Within B3LYP-D4/C-PCM with 12 explicit outer waters, [Ga(H2PO4)3(H2O)3] in water (octahedral, singlet, ligand bound by 3 phosphoryl O, protonated at phosphoryl O ×6; ligand, in any protonation state: phosphate) is found to have an average bond distance between Ga and the phosphoryl O of the ligand of 1.930 Å, a mean Ga–O(aqua) distance of 2.053 Å, a nHB donated to outer-shell waters of 7 and a nHB accepted from outer-shell waters of 7.